tin disulfide, 2D form | HSE06@PBE | calculated direct gap E_g,dir: 2.631 eV
MgB2Br8 (P-3m1, no. 164) | r²SCAN | calculated direct gap E_g,dir: 2.628 eV